## HfZr3S8 in R-3m, two-dimensional crystal, 1 layer
HSE06+D3 results
ionization energy: 7.07 eV

## MgCd2STe2 in Cm, (0 1 0) surface, 8.8 Å film
r²SCAN results
electron affinity: 3.61 eV

## V3PdN in R-3m, O_{N} center, 1 in 7
r²SCAN results
DOS near EF (about ±0.4 eV): 0.971 states/eV per atom

## MgV2O4 in I4_1/amd
r²SCAN results
remark: not the ground state
a-axis length: 5.934 Å
unit cell dimension c: 8.390 Å